orthorhombic TlLa3O6 (Cmc2_1) | an optimally tuned hybrid (PBE-based) | tuned share of exact exchange at short range: 23.7 % | spread of the Wannier function that it's tuned on: 1.62 Å²
monoclinic Ag2Ga2Te3S (C2) | an optimally tuned hybrid (PBE-based) | tuned share of exact exchange at short range: 29.8 % | spread of the Wannier function that it's tuned on: 3.21 Å²
rhombohedral yttrium oxyfluoride (R-3m) | an optimally tuned hybrid (PBE-based) | tuned share of exact exchange at short range: 27.3 % | spread of the Wannier function that it's tuned on: 2.30 Å²
orthorhombic Zr3WN6 (Cmc2_1) | an optimally tuned hybrid (PBE-based) | tuned share of exact exchange at short range: 13.4 % | spread of the Wannier function that it's tuned on: 2.08 Å²